crystal	space group	theory	result
Pt$_{2}$Pd$_{2}$Ni	#139	r2SCAN meta-GGA	mean Bader charge (Ni) 0.51 e; mean Bader charge (Pd) 0.04 e; mean Bader charge (Pt) -0.29 e
Zn$_{2}$Sb	#12	r2SCAN meta-GGA	width of hyperbolic range 0.00 eV; mean interband ε2 from 800 to 2500 nm 45
PtCo$_{5}$Ti$_{6}$	#71	r2SCAN meta-GGA	mean Bader charge (Ti) 1.35 e; mean Bader charge (Co) -1.19 e; mean Bader charge (Pt) -2.16 e
LaAgIn6	P4/mmm	r2SCAN meta-GGA	permittivity at 633 nm (ε1) -4.6; permittivity at 633 nm (ε2) 29
VHfGe	#139	r2SCAN meta-GGA	mean Bader basin volume (Hf) 15.3 Å³; mean Bader basin volume (V) 12.7 Å³; mean Bader basin volume (Ge) 21.9 Å³
ZnCa$_{2}$PN	#11	r2SCAN meta-GGA	electrons per atom (filled shells, Zn 3d) 9.9; band centre from the valence band top (filled shells, Zn 3d) -7.32 eV; electrons per atom (filled shells, P 3p) 4.8; band centre from the valence band top (filled shells, P 3p) -2.48 eV; electrons per atom (filled shells, N 2p) 4.9; band centre from the valence band top (filled shells, N 2p) -2.09 eV
Zn2Sn2Sb3As	C2	r2SCAN+rVV10	nearest neighbours (Zn–As) 2.46 Å; nearest neighbours (Zn–Sb) 2.62 Å; nearest neighbours (Sn–As) 2.65 Å
Al$_{3}$Au$_{8}$Ca$_{3}$	#12	r2SCAN meta-GGA	states at Fermi level with spin-orbit coupling 0.35 per eV per atom
YHfCu	Cmcm	r2SCAN meta-GGA	states at Fermi level with spin-orbit coupling 0.66 per eV per atom; cohesive energy with spin-orbit coupling 4.77 eV/atom
Pd$_{2}$GeO$_{6}$	#58	r2SCAN shifted to the HSE06 gap	refractive index at 589 nm (along a) 3.14; refractive index at 589 nm (along b) 3.45; refractive index at 589 nm (along c) 3.45
HfZr3N2	P-3m1	r2SCAN meta-GGA	volume 16 Å³ per atom
Mo$_{4}$Pr$_{2}$O$_{15}$	#2	r2SCAN shifted to the HSE06 gap	refractive index at 589 nm (at 26° from a) 2.04; refractive index at 589 nm (at 40° from c) 2.08; refractive index at 589 nm (at 46° from b) 2.10
NbNa$_{3}$F$_{7}$	#8	r2SCAN meta-GGA	electron mass (at 2° from c) 28 m_e
Tb2CoGa8	P4/mmm	r2SCAN meta-GGA	permittivity at 633 nm (ε1) -4.6; permittivity at 633 nm (ε2) 32
ZrY$_{3}$Sb$_{5}$	#193	r2SCAN+rVV10	permittivity at 633 nm (ε1) 4.5; permittivity at 633 nm (ε2) 25
IrRuScY	#216	r2SCAN meta-GGA	plasma frequency 6.31 eV; rms Fermi velocity 7.99 ×10⁵ m/s; resistivity times mean free path 10.2 ×10⁻¹⁶ Ω m²
HfKCsS$_{3}$	#15	r2SCAN+rVV10	hole mass (at 12° from c) 0.77 m_e; hole mass (at 12° from the normal to the bc plane) 1.8 m_e
Ga$_{3}$PtY	#107	r2SCAN meta-GGA	nearest neighbours (Pt–Ga) 2.41 Å; nearest neighbours (Y–Ga) 3.12 Å
HgSiF6	R-3	r2SCAN meta-GGA	formation energy -2.7 eV per atom
Mg2[B2O4(OH)](OH)	P21/c	r2SCAN meta-GGA	mean Bader charge (Mg) 1.77 e; mean Bader charge (H) 0.62 e; mean Bader charge (B) 2.42 e; mean Bader charge (O) -1.60 e
SnRhLa	#12	r2SCAN meta-GGA	unscreened plasma energy of free electrons 2.86 eV; least unscreened plasma energy over polarisations 2.36 eV; lowest plasmon 12.50 eV; sunlight absorbed by an opaque piece 49 %; daylight through a 10 nm film 28 %; width of hyperbolic range 0.00 eV
Ni$_{3}$Fe	#139	r2SCAN meta-GGA	permittivity at 633 nm (ε1) -7.0; permittivity at 633 nm (ε2) 34
AuAgBa$_{2}$P$_{2}$	#187	r2SCAN+rVV10	permittivity at 633 nm (ε1) 15; permittivity at 633 nm (ε2) 8.9
full-Heusler SnPd$_{2}$Lu	-	r2SCAN meta-GGA	shear modulus 32.5 GPa; Young's modulus 89.8 GPa; Poisson ratio 0.38; density 11.4 g/cm³; hydrostatic bulk modulus 128 GPa; universal anisotropy index 0.69